DFT results

intermetallic TiRh7 [Fm-3m] (biaxially strained by +3% in the (001) plane, cell otherwise fixed) was studied in GGA-PBEsol, where its lowest q = 0 optical phonon frequency ν_opt (minus sign if imaginary) equals 104.4 cm-1. Nd2PtCu [Amm2] was studied in r²SCAN, where its magnetic moment per atom equals 1.85 Bohr magnetons per atom. Within r2SCAN+rVV10, La2FeAlO6 [I4/m] (+1.5% biaxial strain in the (001) plane) (remark: not the ground state) is found to have a magnetic moment per atom of 0.50 Bohr magnetons per atom. scandium aluminum phosphide (ScAl4P5) [I-4] was studied in DFT-LDA, where its lowest q = 0 optical phonon frequency ν_opt (minus sign if imaginary) equals 128.0 cm-1. Sn7Ge3PbSi [P3m1] (4.5 GPa) was studied in r²SCAN, where its cell volume per atom equals 28.9 Å^3/atom. Within SCAN+rVV10, InAl3Sb2As2 [Cm] (remark: doubtful: the gap is so narrow that the bands may be inverted) is found to have a harmonic mean of the directional hole effective masses of 0.157 m_0. Within HSE, ordered AlP0.4As0.6 [I-4m2] (at the lattice parameters of Ga5P2As3) is found to have a theoretical band-gap energy of 2.13 eV. barium zinc germanide (Ba2ZnGe) [Fm-3m] was studied in DFT-LDA, where its density of states within about 0.2 eV of the Fermi energy equals 0.153 states/eV per atom and its average Fermi velocity equals 4.097 10⁵ m/s. Within HSEsol, Sr2AgAuCo2Si4 [C222] is found to have a magnetic moment per atom of 0.39 Bohr magnetons per atom. Within r²SCAN, lithium hafnium bromide (Li2HfBr6) [R-3] is found to have a static dielectric constant κ of 8.1. Within HISS, tungsten ruthenium nitride (WRuN) [P2/m] is found to have a theoretical band-gap energy of 0.00 eV. Within r²SCAN, lithium lanthanum scandium telluride (Li2LaScTe4) [P2/m] (at the lattice parameters of Li2LaYTe4) (remark: doubtful) is found to have a direction-averaged optical dielectric constant of 7.722 and an orientationally averaged refractive index in the long-wavelength limit of 2.779.